DFT results

Compound	System	Functional	Remark	Classical e⁻ capture barrier (CCD curve crossing, q_initial = 0) [eV]	Electron capture barrier from Marcus theory (initial charge state 0) [eV]	Eb (Marcus), hole capture, q = -1 [eV]
MgO	silver-on-magnesium substitution (AgMg), net spin 1 μB at charge 0 and 0 μB at charge -1	HSE06	such barriers missed their lab check, and real ones can be far lower	1.12	1.34	0.37